First-principles data

[PBEsol] Ba4Zr3O10 in the Ruddlesden-Popper structure, stress-free, space group Cmce, the ideal Ruddlesden-Popper cell's axes a ≤ b, single domain at 0 K and fixed strain (remark: not checked against measurements; its symmetry isn't settled): permittivity between fields of ±1 MV/cm (along b) = 52.7, polarization induced by 1 MV/cm (along b) = 4.58 μC/cm², energy density stored at 1 MV/cm (along b) = 2.28 J/cm³
[transition-state theory on rev-vdW-DF2//r2SCAN+rVV10] otherwise hydrogen-terminated Si(001)-2×1 surface, reaction B(CH3)3(g) → B(CH3)2* + CH3* (dissociative adsorption) at the two atoms of one dimer (bare Si and bare Si), computational cell spanning 2.36 nm^2 (remark: r2SCAN+rVV10 missed its lab check on barriers): log10 of the rate of crossing the barrier in s⁻¹ (from the gas at 1 Torr, per free site, 400 °C) = 2.1, log10 of the rate of crossing the barrier in s⁻¹ (from the gas at 1 Torr, per free site, 600 °C) = 1.7, log10 of the rate of crossing the barrier in s⁻¹ (from the gas at 1 Torr, per free site, 800 °C) = 1.4, log10 of the rate of crossing the barrier in s⁻¹ (from the gas at 1 Torr, per free site, 1000 °C) = 1.3, log10 of the rate constant of crossing the barrier in s⁻¹ (from the adsorbed state, 400 °C) = 11.1, log10 of the rate constant of crossing the barrier in s⁻¹ (from the adsorbed state, 600 °C) = 11.2
[PBEsol on HSE06 geometries] 4H-carborundum, O–O defect pair (O_C–O_C), S = 1/2 defect in 4H, Q = -1, occupying two C_h sites, ~C1 symmetry: net spin on all the C atoms = 0.30 electrons, net spin on all the O atoms = 0.03 electrons, net spin on all the Si atoms = 0.67 electrons
[scalar-relativistic r2SCAN] an isolated pair of neutral Ru and W atoms, lowest electronic state found, spin-unrestricted: net number of unpaired spins (2 Å apart) = 2
[transition-state theory on rev-vdW-DF2//r2SCAN+rVV10] bare (110) face of molybdenum, reaction MoOCl4 → MoOCl3* + Cl* at a full inhibitor layer of acetic acid (bound by AcOH → C2H3O* + O* + ½ H2; 3.9 per nm²), 1.54 nm² surface unit cell, gas-phase pressure of 10 Pa (remark: not checked against measurements; from a constrained structure, not a true saddle; with estimated vibrations): log10 of the rate constant of the reaction from the adsorbed state in s⁻¹ (400 °C) = 12.8, log10 of the reaction probability per collision (400 °C) = 0.0
[scalar-relativistic MP2] an isolated pair of neutral Nb and Bi atoms, lowest electronic state found, relative to the separate atoms (remark: not checked against measurements; lacks spin-orbit coupling, which matters here; less sure, as one determinant describes the pair poorly): interaction energy (1.5 Å apart) = 40.68 eV
[r2SCAN+rVV10] (001)-oriented polar orthorhombic Hf0.5Zr0.5O2 (space group Pca2_1) between short-circuited tungsten-terminated WN(0001) electrodes, 8 cation planes thick, ordered alloy, NiAs-type WN strained to fit the film, abrupt single-domain model, polarization counted from cubic fluorite, at the interface that the polarization points away from (remark: not checked against measurements; the electrode is strained by up to 7.2%): areal density of contacts from the film's O to the electrode's W = 15.1 per nm², shortest length of contacts from the film's O to the electrode's W = 2.11 Å, mean length of contacts from the film's O to the electrode's W = 2.14 Å, areal density of contacts from the film's Zr to the electrode's W = 15.1 per nm², shortest length of contacts from the film's Zr to the electrode's W = 3.16 Å, mean length of contacts from the film's Zr to the electrode's W = 3.49 Å
[RPBE] Co substituting for Al at the Σ5 (310)[001] symmetric tilt grain boundary in θ-CuAl2, one solute atom per 0.91 nm² (remark: not checked against measurements; a lower, rearranged form isn't counted): Rice-Wang change in the work of separation per solute atom (negative if embrittling) (solute at its most stable site on either fracture surface) = 0.66 eV
[rev-vdW-DF2//r2SCAN+rVV10] wurtzite-type CoO(0001) surface with a bridging OH coverage of 5.7 nm⁻² (model of the native oxide of Co), inhibitor layer of butylphosphonic acid (bound by BuPO3H2 → PC4H10O3* + H*), 1.40 nm² periodic slab model (remark: r2SCAN+rVV10 missed its lab check on layers' densities and losses; some protons have moved; this method nearly closes the oxide's gap): saturation coverage (until sites run out or further molecules gain over 1.3 eV less than the first) = 2.8 molecules per nm²
[HSE06] an interstitial N2 molecule in amorphous In-Zn oxide (In:Zn = 1:2), at a site beside a void where it rests at charge 0 as an N2 molecule, with N bonded to no metal, and N bonded to Zn at 2.29 Å, Fermi level at the conduction band minimum, against N2 gas (remark: a learned potential made the glass; not checked against measurements; without dispersion; one site in one model): formation energy (charge 0) = 2.71 eV
[r2SCAN with half a core hole] InGaZnO4 (amorphous, quench rate = 3 K/ps), O atom (neighbours Ga at 1.83 Å (which has 5 O), Zn at 2.03 Å (4 O), In at 2.14 Å (6 O), In at 2.25 Å (5 O); 3.19 Å from the defect) at an O vacancy (charge 0; the missing O was bonded to 2 In and 1 Ga; nearest metals Ga at 1.6 Å, In at 1.8 Å, In at 2.4 Å, Ga at 3.3 Å and Zn at 3.4 Å), broadened by 1 eV, energy scale aligned to the experimental peak of ZnO (remark: not checked against measurements; a learned potential made the glass): peak cross-section of the O K-edge absorption (1st of 2 peaks) = 1.14 Mb, peak cross-section of the O K-edge absorption (2nd of 2 peaks) = 0.94 Mb
[rev-vdW-DF2] Hacac adsorbed on Al/Rh-terminated RhAl(110), Hacac: acetylacetone (enol) (remark: this method missed its lab check): adsorption energy (negative if bound) = -1.20 eV, formation energy (against CH4(g), H2O(g) and H2(g)) = 4.10 eV
[r2SCAN-D4//ωB97X-D3(BJ)] gaseous SiCpH, name: (cyclopentadienyl)hydridosilicon (remark: not checked against measurements): vertical ionization energy = 8.09 eV, adiabatic ionization energy = 7.23 eV, vertical electron affinity = 0.32 eV, adiabatic electron affinity (the anion is rearranged) = 0.70 eV, anion vertical detachment energy (the anion is rearranged) = 1.35 eV
[ωB97M-V//ωB97X-D3(BJ)] gas-phase dissociation Ga(C5Me5)⁺ → Ga⁺ + C5Me5 (remark: not checked against measurements; a structure keeps a stray imaginary mode): dissociation energy at 0 K = 2.10 eV
[ωB97M-V//ωB97X-D3(BJ)] gas-phase dissociation AlMe2I⁺ → AlMe2⁺ + I (remark: not checked against measurements): dissociation energy at 0 K = 0.78 eV
[CCSD(T)//ωB97X-D3(BJ)] gas-phase dissociative electron attachment e⁻ + 1-C6H12 → CH2CHCH2CH2⁻ + C2H5, parent molecule: 1-hexene (remark: not checked against measurements): thermochemical threshold energy at 0 K = 3.61 eV